At the r2SCAN+rVV10 level, Nb₂O₅(100) covered by Os(0001) shows a shortest distance across the interface of 2.04 Å and a dipole-induced potential shift at the interface of -0.37 eV.